First-principles data

compound & symmetry & system & functional & remark & A$_{iso}$(⁶⁹Ga) [MHz] & axial hyperfine coupling constant b of ⁶⁹Ga (with A∥ = a + 2b) [MHz] \\
\hline
wurtzite GaN & P63mc & interstitial F next to interstitial F, charge -1, spin 1/2, about Cs symmetry, nucleus: Ga with 4 N at 1.96 to 1.97 Å, 1.96 Å from the atom with the most spin & DD-PBE0 on HSE06 geometries & the isotropic part lacks core polarization & -49.2 & 0.80 \\